Q: What does r²SCAN give for hexagonal Y<sub>3</sub>Ag<sub>3</sub>Au<sub>2</sub> (space group P-62m)?
A: The shear modulus is 30.0 GPa, the Young's modulus is 80.2 GPa, the Poisson ratio is 0.34, the density is 9.03 g/cm³, the hydrostatic bulk modulus is 81.2 GPa and the universal anisotropy index is 0.14.

Q: What does r²SCAN give for tetragonal NbNiSi<sub>2</sub> (space group P4/nmm)?
A: The shear modulus is 124 GPa, the Young's modulus is 304 GPa, the Poisson ratio is 0.22, the density is 6.28 g/cm³, the hydrostatic bulk modulus is 183 GPa and the universal anisotropy index is 0.31.

Q: What does r²SCAN give for infinite-layer BaCuO<sub>2</sub>?
A: The shear modulus is 63.0 GPa, the Young's modulus is 159 GPa, the Poisson ratio is 0.26, the density is 6.41 g/cm³, the hydrostatic bulk modulus is 111 GPa and the universal anisotropy index is 0.23.
Experiment gives BaCuO2 (Im-3m) a bulk modulus of 114 GPa.

Task: estimate the r²SCAN result for tetragonal Ti<sub>2</sub>NiIr<sub>2</sub>AgAl<sub>2</sub> (space group P-4m2).
Answer: shear modulus 66.4 GPa, Young's modulus 179 GPa, Poisson ratio 0.35, density 10.1 g/cm³, hydrostatic bulk modulus 196 GPa and universal anisotropy index 2.2

Q: What does r²SCAN give for Ca2Mg (space group P4/mmm)?
A: The shear modulus is 14.1 GPa, the Young's modulus is 35.0 GPa, the Poisson ratio is 0.24, the density is 1.64 g/cm³, the hydrostatic bulk modulus is 22.6 GPa and the universal anisotropy index is 1.9.

Task: estimate the r²SCAN result for PrCuGe2 (space group Cmcm).
Answer: shear modulus 47.6 GPa, Young's modulus 122 GPa, Poisson ratio 0.28, density 7.42 g/cm³, hydrostatic bulk modulus 91.1 GPa and universal anisotropy index 0.28

Task: estimate the r²SCAN result for orthorhombic CePtSn (space group Pnma).
Answer: shear modulus 39.2 GPa, Young's modulus 104 GPa, Poisson ratio 0.33, density 10.8 g/cm³, hydrostatic bulk modulus 98.8 GPa and universal anisotropy index 0.22

Q: What does r²SCAN give for orthorhombic Ca<sub>2</sub>Ni<sub>2</sub>Ag (space group Immm)?
A: The shear modulus is 26.7 GPa, the Young's modulus is 70.8 GPa, the Poisson ratio is 0.33, the density is 5.19 g/cm³, the hydrostatic bulk modulus is 66.3 GPa and the universal anisotropy index is 0.96.

Task: estimate the r²SCAN result for Pd3PtAu2 (space group Cmmm).
Answer: shear modulus 43.9 GPa, Young's modulus 122 GPa, Poisson ratio 0.39, density 15.9 g/cm³, hydrostatic bulk modulus 186 GPa and universal anisotropy index 2.3

Q: What does r2SCAN+U give for rhombohedral Co<sub>2</sub>ScSnO<sub>6</sub> (space group R3)?
A: The shear modulus is 81.7 GPa, the Young's modulus is 214 GPa, the Poisson ratio is 0.31, the density is 5.85 g/cm³, the hydrostatic bulk modulus is 184 GPa and the universal anisotropy index is 0.06.

Q: What does r²SCAN give for monoclinic Ca<sub>6</sub>Pt<sub>2</sub>N (space group P2<sub>1</sub>/c)?
A: The shear modulus is 20.7 GPa, the Young's modulus is 53.4 GPa, the Poisson ratio is 0.29, the density is 4.63 g/cm³, the hydrostatic bulk modulus is 42.2 GPa and the universal anisotropy index is 0.44.

Q: What does r²SCAN give for hexagonal BaZnPb (space group P6<sub>3</sub>/mmc)?
A: The shear modulus is 25.2 GPa, the Young's modulus is 60.7 GPa, the Poisson ratio is 0.20, the density is 6.87 g/cm³, the hydrostatic bulk modulus is 33.5 GPa and the universal anisotropy index is 0.30.